formula & symmetry & method & magnetic moment per atom [μ_B/atom] \\
\hline
Cd(OCN)2 & P-3m1 & r2SCAN+rVV10 & 0.00 \\
Fe3Co5 & P4/mmm & DFT-r2SCAN & 2.25 \\
V2In & I4/mmm & DFT-r2SCAN & 0.00 \\
Sc2Ni3Ga5 & Cmc21 & DFT-r2SCAN & 0.00 \\
CaZn2 & Imma & DFT-r2SCAN & 0.00 \\
Zr2NbGe2 & P4/mbm & r2SCAN+rVV10 & 0.00 \\
MgNi6Si4 & P-6m2 & DFT-r2SCAN & 0.00 \\
Pt7InGe2 & I4/mmm & DFT-r2SCAN & 0.00 \\